r²SCAN run on tetragonal CeCo₂P₂ (space group I4/mmm) finished: shear modulus G = 109 GPa, elastic modulus = 258 GPa
GGA-PBEsol run on orthorhombic Ba₆SrCuSn₈O₂₄ (space group Amm2) finished: volume = 13.9 Å^3/atom
r²SCAN+rVV10 run on monoclinic Li₂Sn₃O₇ (space group C2) finished: shear modulus G = 67 GPa, elastic modulus = 171 GPa
r²SCAN run on (010)-oriented orthorhombic Sr₂PaN₃ surface (space group Fddd) finished: IP = 2.68 eV
GGA-PBEsol run on Na2GeO3 (space group Cmc21) finished: bulk modulus K = 56 GPa
r²SCAN run on tetragonal KBeVO₄ (space group I4̄) finished: volume = 15.0 Å^3/atom
r²SCAN run on (201̄)-oriented monoclinic Sr₅Pt₂Zn₅ surface (space group C2/m) finished: work function Φ = 2.71 eV
r²SCAN, with faces that a learned potential relaxed and DFT didn't run on trirutile Cr₂WO₆ finished: formation energy of a 5 nm nanoparticle from MLIP-relaxed slabs (no DFT relaxation) = -2.258 eV/atom
HSE run on Ruddlesden–Popper Sr₄Ti₃O₁₀ finished: magnetic moment = 0.00 μB/atom
HSE run on CuCd2ZnS4 (space group I-42m) finished: calculated min. direct gap = 1.02 eV
r²SCAN run on rhombohedral Zr₃O₂ (space group R3̄c) finished: magnetic moment = 0.00 μB/atom
r²SCAN+rVV10 run on K2CdTe (space group Fm-3m) finished: calculated band gap = 1.61 eV
r²SCAN+rVV10 run on orthorhombic CsSi₉P₃ (space group Pmmn) finished: volume = 22.3 Å^3/atom
r²SCAN run on (401)-oriented monoclinic Ba₄Cu₅Ag surface (space group C2/m) finished: E_surf = 0.37 J/m2
HSE run on monoclinic InGaI₃ (space group P2₁/c) finished: calculated band gap = 2.89 eV
r²SCAN+rVV10 run on monoclinic EuAg₁₂Cd₅Sn₅SiTe₁₂Se₁₂ (space group C2) finished: shear modulus G = 12 GPa, elastic modulus = 33 GPa
HSE run on InAlSb2 (space group I-42d) finished: volume = 32.0 Å^3/atom
r²SCAN run on Sc2Rh3Ga9 (space group C2/c), (11-1) surface finished: E_surf = 1.54 J/m2
HSE run on tetragonal RbSrSb (space group P4/nmm) finished: calculated band gap = 1.85 eV
r²SCAN run on (0001)-oriented hexagonal Zr₄Pb₃C₂ surface (space group P6₃/mmc) (remark: on (0001), next to Pb) finished: DFT-r2SCAN reaction barrier for H₂O dissociation from the adsorbed molecular precursor = 1.72 eV, dissociative adsorption barrier of gas-phase H₂O (r2SCAN) = 1.62 eV, dissociative chemisorption energy of H₂O with fragments on neighbouring sites at the r²SCAN level = 1.28 eV, transition-state (TS) energy for H₂O splitting at the r2SCAN level = 1.62 eV
r²SCAN+rVV10 run on orthorhombic Ni₂GaSb (space group Pmn2₁) finished: mass density = 8.63 g/cm3, energy of cohesion = 4.15 eV/atom, DOS at the Fermi level = 0.307 per eV per atom
r²SCAN run on monoclinic Sr₃In₄Ga₂As₆ (space group C2/m) finished: shear modulus G = 34 GPa, elastic modulus = 84 GPa
r²SCANh run on TlAg16Ga7B8O32 (space group I-4) finished: calculated band gap = 0.54 eV
r²SCAN+rVV10 run on orthorhombic Sn₄TeSe₃ (space group Cmc2₁) finished: formation energy = -0.42 eV/atom
r²SCAN+rVV10 run on orthorhombic Cs₂MgTiO₄ (space group Pca2₁) finished: shear modulus G = 25 GPa, elastic modulus = 67 GPa
r²SCAN run on (201)-oriented tetragonal ThFe₄P₂ surface (space group P4₂/mnm) finished: E_surf = 1.64 J/m2
r²SCAN run on orthorhombic BaSr₂O₃ (space group Immm) (remark: without LO-TO splitting) finished: ω_max(Γ) = 352 cm^-1
r²SCAN+U run on monoclinic Li₄NiFeSc₄O₁₀ (space group C2/c) finished: shear modulus G = 91 GPa, elastic modulus = 225 GPa
r²SCAN+rVV10 run on LiBSe2 (space group P-4m2) finished: magnetic moment = 0.00 μB/atom
r²SCAN run on cubic Zr₄Pt₄In₃Te (space group P4̄3m), neutral point defect V_In finished: total magnetic moment change ΔM upon vacancy formation = 0.00 Bohr magnetons
r²SCAN run on cubic YTi₃₁C₃₂ (space group Pm3̄m) finished: mass density = 4.93 g/cm3, energy above the lowest-energy combination of other phases = 38 meV per atom, energy of cohesion = 7.07 eV/atom, DOS at the Fermi level = 0.12 per eV per atom
r²SCAN run on rhombohedral FeNiAl₂ (space group R3̄m) finished: volume = 11.8 Å^3/atom